First-principles data

At the HSE06-D3(BJ)//r2SCAN+rVV10 with a ωB97M-V cluster correction level, the etch step (*O)2TiF2 + H2O(g) → (*O)TiF2(OH) + *OH (H2O breaking the Ti-O back bond; once the site has reacted with 1 HF; Ti in place of the reacting Si atom; the site also has a dative bond to *OH) on hydroxylated α-cristobalite SiO₂(101) (4.9 OH/nm², single silanols) (1.63 nm² cell) (remark: not checked against measurements) shows an energy of adsorption before reaction (negative = favourable) of -0.68 eV and a reaction energy ΔEr (product relative to isolated reactants) of 0.09 eV. According to r2SCAN+rVV10, the etch step (*Si)3SiCl + HF(g) → (*Si)3SiF + HCl(g) (HF replacing Cl) on Cl/Si(111) at a coverage of one Cl on every top-layer Si atom (1.15 nm² cell) (remark: not checked against measurements) has an energy of adsorption before reaction (negative = favourable) of -0.17 eV, a relative energy of the separated products (separated reactants = 0) of -0.18 eV, a reaction energy from separated reactants to adsorbed products of -0.38 eV and an energy required to desorb the volatile reaction product of 0.20 eV.